| Formula | Space group | Functional | Formation energy [eV atom⁻¹] |
|---|---|---|---|
| Ba2As2Se5 | Cc | r²SCAN+rVV10 | -1.11 |
| tetragonal Ca$_{2}$FeZnN | P4/mmm | r2SCAN | -0.49 |
| Ti6PtSn | Pm-3 | r2SCAN | -0.49 |
| tetragonal Zr$_{5}$Si$_{2}$Bi | I4/mcm | r2SCAN | -0.78 |